{"compound": "product-side complex in the gas-phase protolytic ligand exchange Mo(CH3O)2F4 + CH3OH → Mo(CH3O)3F3 + HF", "system": "singlet", "method": "ωB97X-V", "total Hirshfeld charge on the first reactant's atoms [e]": -0.11}